Computed values

[HISS] N dangling bond bonded to two Si, close to the interface of Si₃N₄ on (001) Si, 1.6 Å into the amorphous Si3N4 from interface 1, total charge +1, reaction: among the atoms of N-H + H on an anion, a step that breaks Si-Si, N-H and N-H and forms Si-N, Si-H and N-H (remark: one path at one site in one model; not checked against measurements): reaction energy = -0.60 eV
[r2SCAN on HSE06 geometries] α-quartz SiO₂, C–Ge complex (CSi–GeSi), +1 charge state, S = 1/2, symmetry close to C1: N↑ − N↓ summed over all C atoms = 0.00 electrons, N↑ − N↓ summed over all Ge atoms = 0.00 electrons, N↑ − N↓ summed over all O atoms = 1.01 electrons, N↑ − N↓ summed over all Si atoms = -0.01 electrons
[harmonic transition-state theory on optB88-vdW//rev-vdW-DF2] dissociation step AlH(N(CH₃)₃)(ad) → AlH(ad) + N(CH₃)₃(ad) on the Co(0001) slab (remark: the same calculation in rev-vdW-DF2 missed its lab check on barriers): log10 k_fwd (s⁻¹) at 200 °C = 6.0, log10 k_fwd (s⁻¹) at 300 °C = 7.3, log10 k_fwd (s⁻¹) at 400 °C = 8.2, lg(k_rev/s⁻¹) at 300 °C, site-normalised, unit coverages = 8.9
[PBE0-D3(BJ)] gas-phase reaction CH3CH2I → C2H4 + HI: ν‡ (magnitude of the imaginary frequency) = 1372 cm^-1, stretched C-H bond length in the TS geometry (bond breaking) = 1.254 Å, stretched C-I bond length in the TS geometry (bond breaking) = 3.044 Å, length of the forming I-H bond in the transition state = 2.141 Å
[r2SCAN+rVV10//rev-vdW-DF2] CH₃C(CH₂)C(C)CH₂* + O* → CH₂C(C)C(CH₂)CH₂* + OH* step on the (101̄5) surface of Ru (remark: not checked against measurements): reaction energy with each species adsorbed separately = 0.28 eV
[DD-r2SCAN] monoclinic HfO₂, interstitial B atom (Bᵢ), μ_tot(q = -2) = 1 μB, μ_tot(q = -3) = 0 μB, q = -2 in a metastable atomic configuration (remark: one charge is never the lowest (negative U); such values missed their lab check): Franck–Condon relaxation energy in charge state -2 after a vertical transition from charge state -3 = 0.94 eV, Huang–Rhys factor in charge state -2, starting from the geometry of charge state -3 = 28, effective phonon energy ħΩ in charge state -2, along the -2/-3 configuration coordinate = 26 meV, Franck–Condon relaxation energy in charge state -3 after a vertical transition from charge state -2 = 0.94 eV, Huang–Rhys factor in charge state -3, starting from the geometry of charge state -2 = 27, effective phonon energy ħΩ in charge state -3, along the -2/-3 configuration coordinate = 28 meV
[r²SCAN] amorphous In-Ga oxide (In:Ga = 3:1), O atom (bonded to 2 In and 1 Ga; 2.90 Å from the defect) at an O vacancy (charge 0; the missing O was bonded to 2 In and 1 Ga; nearest metals Ga at 1.6 Å, In at 2.2 Å, In at 2.6 Å, Ga at 3.0 Å and In at 3.6 Å) (remark: not checked against measurements; a learned potential made the glass; with the core hole its sign may differ): initial-state O 1s binding energy relative to the average for oxygen in the defect-free film = 0.04 eV, O 1s binding energy shift in the initial-state approximation, relative to the same atom without the defect = 0.02 eV
[harmonic transition-state theory on r2SCAN+rVV10//rev-vdW-DF2] dissociation step *RhCl(PF₃) → *RhCl + *PF₃ on N/Rh(111) with 6.0 N atoms per nm² already on the surface, 1.01 nm² surface supercell (remark: the same calculation in rev-vdW-DF2 missed its lab check on clean surfaces' barriers; the layer rearranges into a lower form than its reference; the layer has a lower arrangement that the search missed; the slab's lower magnetic state isn't used): lg(k_rev/s⁻¹) at 300 °C, site-normalised, unit coverages = 1.3